Calculated properties

Q: What does DFT (r2SCAN) give for tetragonal LiOCN (lithium cyanate) (I-4)?
A: The volume is 12.3 Å³ per atom.

Q: What does r2SCAN+U give for Fe3CrO6 (Cm)?
A: The volume is 11.0 Å³ per atom.

Q: What does r2SCAN+rVV10 give for trigonal AuOBr (P3m1)?
A: The volume is 19.9 Å³ per atom.

Q: What does DFT (r2SCAN) give for TaBe2B6 (P63/mmc)?
A: The volume is 7.9 Å³ per atom.